Within DFT (r2SCAN), Sc4ZrPt5 (space group P4/mmm) is found to have a mean Bader effective charge QB of Sc of 1.68 e, a mean Bader effective charge QB of Zr of 1.73 e and a mean Bader effective charge QB of Pt of -1.69 e.
Within DFT (r2SCAN), Na4MgH6 (space group Cc, #9) is found to have a mean Bader effective charge QB of Na of 0.84 e, a mean Bader effective charge QB of Mg of 1.64 e and a mean Bader effective charge QB of H of -0.83 e.
Within DFT (r2SCAN), ThScZn2Ga2 (space group P-3m1, #164) is found to have a mean Bader effective charge QB of Th of 1.49 e, a mean Bader effective charge QB of Sc of 1.47 e, a mean Bader effective charge QB of Zn of -0.54 e and a mean Bader effective charge QB of Ga of -0.94 e.
Within DFT (r2SCAN), Hf2Ni2Ga (space group P4/mbm, #127) is found to have a mean Bader effective charge QB of Hf of 1.56 e, a mean Bader effective charge QB of Ni of -1.29 e and a mean Bader effective charge QB of Ga of -0.54 e.
Ti3VPt12 (space group P4/mmm) was studied in DFT (r2SCAN), where its mean Bader effective charge QB of Ti equals 1.70 e, its mean Bader effective charge QB of V equals 1.40 e and its mean Bader effective charge QB of Pt equals -0.54 e.
Within DFT (r2SCAN), CrB4 (space group Pnnm, #58) is found to have a mean Bader effective charge QB of Cr of 0.97 e and a mean Bader effective charge QB of B of -0.24 e.
Within DFT (r2SCAN), Sc7HfZr4 (space group P2/m, #10) is found to have a mean Bader effective charge QB of Sc of 0.82 e, a mean Bader effective charge QB of Hf of -0.87 e and a mean Bader effective charge QB of Zr of -1.22 e.
Within DFT (r2SCAN), ordered Ta2.5Nb2.5W (space group C2/m, #12) is found to have a mean Bader effective charge QB of Ta of 0.14 e, a mean Bader effective charge QB of Nb of 0.27 e and a mean Bader effective charge QB of W of -1.03 e.